## Sb8Te3 in R-3m, no. 166
DFT-r2SCAN results
formation enthalpy: -0.05 eV atom⁻¹